Simulation summary

ZrAgAl (space group P31m), neutral V(Ag) defect (next to 6 Al and 3 Zr), 27-atom host supercell, chemical potentials taken from the elemental phases by MS-B86bl (remark: doubtful: it includes the strain energy of another functional's geometry) => formation energy 1.24 eV